Simulation summary

formula, case, functional, remark, result
amorphous SiO2 surface with Si-CH3 species at an areal density of 4.1 nm⁻², "C atom (in a molecule with no bond to the surface; bonded to H, C and N; 0.6 Å below the adsorbate-free surface's top heavy atom) of intact adsorbed imidazole, adsorbate coverage of 0.69 per nm²", HSE06 ΔSCF on r2SCAN+rVV10 geometries, "its lab check passed, but had no case like this; one small patch, and a learned potential made the glass", C 1s XPS peak position on a binding-energy scale zeroed at the adsorbate-free surface's vacuum level and calibrated with one measured line 289.58 eV
(-111)-oriented monoclinic HfO2 after surface hydroxylation (2.3 × 10¹⁴ terminal and 2.3 × 10¹⁴ bridging OH groups/cm²), "C atom (in C2H5Zn; bonded to 2 H, C and Zn) of the adsorbed product of the step O-H* + ZnEt2 → O-ZnEt* + C2H6, adsorbate coverage of 0.76 per nm²", PBEsol ΔSCF on r2SCAN+rVV10 geometries, "its lab check passed, but had no case like this; the product may have lower forms", C 1s XPS peak position on a binding-energy scale zeroed at the adsorbate-free surface's vacuum level and calibrated with one measured line 288.81 eV
Co(0001) (clean surface), "C atom (in C5O5W; bonded to O and W, and to 2 Co of the surface) of reacted W(CO)6 (split into C5O5W (on Co) and CO (on Co)), adsorbate coverage of 1.19 per nm²", r2SCAN ΔSCF on r2SCAN+rVV10 geometries, "its lab check passed, but had no case like this; other products may be lower", C 1s core-electron binding energy (CEBE) from EF on a scale anchored to one measured line 285.49 eV
Ir(111) (clean surface), "C atom (in CO; bonded to O, and to Ir of the surface) of reacted COS (split into CO (on Ir) and S (on Ir)), adsorbate coverage of 0.98 per nm²", r2SCAN ΔSCF on r2SCAN+rVV10 geometries, "its lab check passed, but had no case like this; other products may be lower", C 1s core-electron binding energy (CEBE) from EF on a scale anchored to one measured line 286.13 eV